Calculated properties

r2SCAN run on hexagonal HfMoN2 (hafnium molybdenum nitride) (P-6m2), (11-20) surface, 5.9 Å thick film finished: surface energy = 1.77 J/m²
PET-MAD-S 1.6 (machine-learned potential) run on orthorhombic TiTaAl4 intermetallic (Amm2) (remark: without LO-TO splitting) finished: highest zone-center phonon frequency = 363 cm⁻¹
MACE-MPA-0 (machine-learned potential) run on trigonal ordered Hg0.5Zn0.5Se (P3m1), Sb_Se (next to 3 Hg and 1 Zn), sublattice concentration 1/16 finished: substitution energy = 1.38 eV
PBE run on NaBiTi2O6 (R3), neutral Ti vacancy (6-fold site), 30-atom cell finished: net spin moment of the cell = 2 μB, largest spin moment on one atom = 0.764 μB
PBE run on orthorhombic WNbO4 (tungsten niobium oxide) (Cmmm), (010) surface, 7.0 Å thick film finished: work function = 5.37 eV
PBE run on Mg3SSe2 (P3m1) finished: lattice constant a = 4.164 Å, lattice constant c = 10.22 Å, density = 2.846 g/cm³, mean distance to the nearest neighbour = 2.526 Å, shortest distance between two atoms = 2.465 Å
PBE run on orthorhombic WFeCo2P2 (tungsten iron cobalt phosphide) (Pmn2_1), (100) surface, 3.6 Å thick film finished: net magnetic moment = 0.45 μB per atom
r2SCAN run on SnGe7Si2 (Cm) finished: lattice constant a = 6.995 Å, lattice constant b = 4.036 Å, lattice constant c = 16.70 Å